Calculated properties

Q: What does r2SCAN+rVV10 give for Pb7SiTe8 in #225?
A: The modulus of rigidity is 29 GPa and the Young's modulus E is 73 GPa.